{"compound": "aqueous cleavage of the Si-H bond of Si(SiH3)(NH2)(OH)-H (a cluster model of silicon with nitrogen) by F⁻", "system": "3 further explicit waters, etchant at 1 mol/L, associative path", "method": "B3LYP-D4/C-PCM", "remark": "this method missed its lab check", "Gibbs free energy rise ΔG (25 °C, between the two barrier-defining points of ωB97M-V) [kJ/mol]": 75.6}
{"compound": "the gas-phase dissociative electron attachment e⁻ + FeI → Fe + I⁻", "method": "ωB97M-V//ωB97X-D3(BJ)", "remark": "not checked against measurements; a ground state's spin is unsure", "thermochemical threshold at 0 K [eV]": -0.99}
{"compound": "V_O near the SiO2/Si(001) interface", "system": "1.3 Å into the amorphous SiO2 from interface 1, total charge +1, reaction: Si-H-Si → Si-Si + H on a nearby anion", "method": "r2SCAN", "remark": "one path at one site in one model; the products have a lower arrangement; only H's modes are counted; not checked against measurements", "ZPE correction to the forward barrier (H) [eV]": -0.079, "zero-point vibrational energy (ZPVE) correction to the forward barrier height, deuterium case [eV]": -0.056, "zero-point energy correction to the reverse barrier for hydrogen [eV]": -0.158, "zero-point shift of the backward barrier, ²H [eV]": -0.112, "ΔZPE of reaction for H [eV]": 0.080, "change in reaction energy due to zero-point energy, deuterated [eV]": 0.056}
{"compound": "3R-MoS2", "space_group": "R3m, no. 160", "system": "Fe_i center", "method": "r2SCAN+rVV10 with HSE06 band edges", "remark": "a lower state may be missing; less sure for a partly filled d or f shell; a charge may not be stable", "double donor level (+/2+) above E_v [eV]": 0.10, "double donor level (+/2+) below E_c [eV]": 1.33, "donor level (0/+) above E_v [eV]": 1.13, "donor level (0/+) below E_c [eV]": 0.29, "acceptor level (−/0) above E_v [eV]": 1.26, "acceptor level (−/0) below E_c [eV]": 0.17}